At the r²SCAN level, Ag₆ClF₃Mo₂O₇ in P3m1 shows an elastic tensor component C11 of 83.4 GPa, an elastic tensor component C12 of 61.3 GPa, an elastic tensor component C13 of 61.5 GPa, an elastic tensor component C33 of 99.1 GPa, an elastic tensor component C44 of 5.4 GPa and an elastic tensor component C14 of -2.4 GPa.
According to r2SCAN+rVV10 and r2SCAN, Cd5Se4S in P3m1 has an elastic tensor component C11 of 75.3 GPa, an elastic tensor component C12 of 48.4 GPa, an elastic tensor component C13 of 41.7 GPa, an elastic tensor component C33 of 85.6 GPa, an elastic tensor component C44 of 12.2 GPa and an elastic tensor component C14 of -0.3 GPa.
At the r2SCAN and HSE06 level, LiO3 in Imm2 shows an elastic tensor component C11 of 59.6 GPa, an elastic tensor component C12 of 15.5 GPa, an elastic tensor component C13 of 19.8 GPa, an elastic tensor component C22 of 178 GPa, an elastic tensor component C23 of 30.1 GPa and an elastic tensor component C33 of 71.2 GPa.
According to r²SCAN, CsNa₃P₄O₁₂·4H₂O in Imm2 has an elastic tensor component C11 of 74.0 GPa, an elastic tensor component C12 of 18.8 GPa, an elastic tensor component C13 of 16.9 GPa, an elastic tensor component C22 of 64.5 GPa, an elastic tensor component C23 of 14.2 GPa and an elastic tensor component C33 of 42.9 GPa.
At the r2SCAN+rVV10 and r2SCAN level, Sb2Te2Se in R3m shows an elastic tensor component C11 of 79.8 GPa, an elastic tensor component C12 of 24.3 GPa, an elastic tensor component C13 of 19.8 GPa, an elastic tensor component C33 of 35.0 GPa, an elastic tensor component C44 of 21.5 GPa and an elastic tensor component C14 of -10.8 GPa.
According to r2SCAN+rVV10 and r2SCAN, Cs₂S₅ in P2₁2₁2₁ has an elastic tensor component C44 of 4.0 GPa, an elastic tensor component C55 of 4.7 GPa and an elastic tensor component C66 of 7.2 GPa.
At the r²SCAN level, IrSbTe in P2₁3 shows an elastic tensor component C11 of 279 GPa, an elastic tensor component C12 of 61.2 GPa and an elastic tensor component C44 of 77.0 GPa.
According to r2SCAN+U and HSE06, MnO₇Si₂Sr₂ in P-42₁m has an elastic tensor component C11 of 145 GPa, an elastic tensor component C12 of 82.7 GPa, an elastic tensor component C13 of 57.9 GPa, an elastic tensor component C33 of 138 GPa, an elastic tensor component C44 of 35.5 GPa and an elastic tensor component C66 of 47.9 GPa.
At the r2SCAN+U+rVV10 and r2SCAN+U level, NiO₂ in P6₃mc shows an elastic tensor component C11 of 396 GPa, an elastic tensor component C12 of 97.2 GPa, an elastic tensor component C13 of 24.0 GPa, an elastic tensor component C33 of 48.8 GPa and an elastic tensor component C44 of 13.1 GPa.
At the r²SCAN level, Ba₂In₂O₅ in Ima2 shows an elastic tensor component C11 of 156 GPa, an elastic tensor component C12 of 91.4 GPa, an elastic tensor component C13 of 77.7 GPa, an elastic tensor component C22 of 154 GPa, an elastic tensor component C23 of 59.7 GPa and an elastic tensor component C33 of 164 GPa.
At the r²SCAN level, B₂BaO₅Zn in C2 shows an elastic tensor component C44 of 13.5 GPa, an elastic tensor component C55 of 28.6 GPa, an elastic tensor component C66 of 32.8 GPa, an elastic tensor component C15 of -23.5 GPa, an elastic tensor component C25 of 1.5 GPa and an elastic tensor component C35 of 1.0 GPa.
At the r²SCAN level, Al₂Cu₃GaSe₆ in C2 shows an elastic tensor component C44 of 43.5 GPa, an elastic tensor component C55 of 20.3 GPa, an elastic tensor component C66 of 43.5 GPa, an elastic tensor component C15 of -0.1 GPa, an elastic tensor component C25 of 0.0 GPa and an elastic tensor component C35 of 0.1 GPa.
According to r2SCAN+rVV10 and r2SCAN, Hg₂MgSe₃ in Imm2 has an elastic tensor component C11 of 77.1 GPa, an elastic tensor component C12 of 34.2 GPa, an elastic tensor component C13 of 47.9 GPa, an elastic tensor component C22 of 74.7 GPa, an elastic tensor component C23 of 46.1 GPa and an elastic tensor component C33 of 60.8 GPa.
At the r2SCAN+rVV10 and r2SCAN level, Se₅SnSr₄ in I4 shows an elastic tensor component C11 of 101 GPa, an elastic tensor component C12 of 24.4 GPa, an elastic tensor component C13 of 13.0 GPa, an elastic tensor component C33 of 105 GPa, an elastic tensor component C44 of 18.5 GPa and an elastic tensor component C66 of 30.0 GPa.
According to r2SCAN+U and HSE06, InMnO₆Te in Pc has an elastic tensor component C44 of 83.0 GPa, an elastic tensor component C55 of 82.8 GPa, an elastic tensor component C66 of 123 GPa, an elastic tensor component C15 of 3.3 GPa, an elastic tensor component C25 of 2.8 GPa and an elastic tensor component C35 of -13.2 GPa.
At the r²SCAN level, ZnAlON in Pmc21 shows an elastic tensor component C11 of 298 GPa, an elastic tensor component C12 of 126 GPa, an elastic tensor component C13 of 99.4 GPa, an elastic tensor component C22 of 265 GPa, an elastic tensor component C23 of 84.7 GPa and an elastic tensor component C33 of 287 GPa.
At the r2SCAN+rVV10 and r2SCAN level, Ga₂Te₃ in I4₁md shows an elastic tensor component C11 of 56.1 GPa, an elastic tensor component C12 of 12.3 GPa, an elastic tensor component C13 of 7.9 GPa, an elastic tensor component C33 of 33.6 GPa, an elastic tensor component C44 of 16.0 GPa and an elastic tensor component C66 of 4.6 GPa.
According to r2SCAN+rVV10 and r2SCAN, Ba(OH)₂·H₂O in Pmc2₁ has an elastic tensor component C44 of 15.6 GPa, an elastic tensor component C55 of 21.3 GPa and an elastic tensor component C66 of 25.8 GPa.
According to r²SCAN, AlInS₄Zn in I-4 has an elastic tensor component C11 of 63.8 GPa, an elastic tensor component C12 of 31.2 GPa, an elastic tensor component C13 of 37.6 GPa, an elastic tensor component C33 of 65.1 GPa, an elastic tensor component C44 of 36.9 GPa and an elastic tensor component C66 of 33.3 GPa.
At the r²SCAN level, CuPN2 in I-42d shows an elastic tensor component C11 of 315 GPa, an elastic tensor component C12 of 152 GPa, an elastic tensor component C13 of 180 GPa, an elastic tensor component C33 of 357 GPa, an elastic tensor component C44 of 135 GPa and an elastic tensor component C66 of 128 GPa.
According to r2SCAN+rVV10 and r2SCAN, ordered Hg₀.₅Cd₀.₅Te in Pmn2₁ has an elastic tensor component C44 of 10.7 GPa, an elastic tensor component C55 of 10.8 GPa and an elastic tensor component C66 of 11.6 GPa.
At the r²SCAN level, ordered Ba₀.₅Ca₀.₅SnO₃ in Pmn2₁ shows an elastic tensor component C11 of 273 GPa, an elastic tensor component C12 of 95.7 GPa, an elastic tensor component C13 of 103 GPa, an elastic tensor component C22 of 279 GPa, an elastic tensor component C23 of 96.6 GPa and an elastic tensor component C33 of 270 GPa.
According to r²SCAN, Li10B14O25Cl2 in F23 has an elastic tensor component C11 of 200 GPa, an elastic tensor component C12 of 60.4 GPa and an elastic tensor component C44 of 89.4 GPa.
According to r²SCAN, GaNi₂SbTi₂ in I-42d has an elastic tensor component C11 of 250 GPa, an elastic tensor component C12 of 90.9 GPa, an elastic tensor component C13 of 89.4 GPa, an elastic tensor component C33 of 246 GPa, an elastic tensor component C44 of 83.8 GPa and an elastic tensor component C66 of 84.5 GPa.
At the r2SCAN+U and HSE06 level, Sc2TiVO6 in R3 shows an elastic tensor component C15 of -8.6 GPa.
At the r2SCAN+rVV10 and r2SCAN level, HLiO₃PTl in C2 shows an elastic tensor component C11 of 32.0 GPa, an elastic tensor component C12 of 21.8 GPa, an elastic tensor component C13 of 22.6 GPa, an elastic tensor component C22 of 59.7 GPa, an elastic tensor component C23 of 26.2 GPa and an elastic tensor component C33 of 59.1 GPa.
According to r²SCAN, Li2ZnGeS4 in Pc has an elastic tensor component C44 of 24.6 GPa, an elastic tensor component C55 of 23.1 GPa, an elastic tensor component C66 of 17.9 GPa, an elastic tensor component C15 of 0.0 GPa, an elastic tensor component C25 of -0.3 GPa and an elastic tensor component C35 of 0.8 GPa.
According to r2SCAN+U and HSE06, AlCrO₆Sc₂ in R3 has an elastic tensor component C15 of -12.3 GPa.
At the r2SCAN+rVV10 and r2SCAN level, AlCuP₂Se₆ in R3 shows an elastic tensor component C11 of 116 GPa, an elastic tensor component C12 of 33.1 GPa, an elastic tensor component C13 of 4.1 GPa, an elastic tensor component C33 of 32.1 GPa, an elastic tensor component C44 of 7.9 GPa and an elastic tensor component C14 of -0.8 GPa.
At the r²SCAN level, GeS₂Sr in Pm shows an elastic tensor component C44 of 34.2 GPa, an elastic tensor component C55 of 21.7 GPa, an elastic tensor component C66 of 43.9 GPa, an elastic tensor component C15 of -7.4 GPa, an elastic tensor component C25 of -0.4 GPa and an elastic tensor component C35 of -6.7 GPa.
According to r2SCAN+rVV10 and r2SCAN, InSbTe₃ in R3m has an elastic tensor component C11 of 67.1 GPa, an elastic tensor component C12 of 29.9 GPa, an elastic tensor component C13 of 18.5 GPa, an elastic tensor component C33 of 31.8 GPa, an elastic tensor component C44 of 6.1 GPa and an elastic tensor component C14 of 1.8 GPa.
According to r2SCAN+U and PBEsol+U, Sr3Cr2TiO9 in C2 has an elastic tensor component C11 of 354 GPa, an elastic tensor component C12 of 107 GPa, an elastic tensor component C13 of 103 GPa, an elastic tensor component C22 of 346 GPa, an elastic tensor component C23 of 102 GPa and an elastic tensor component C33 of 354 GPa.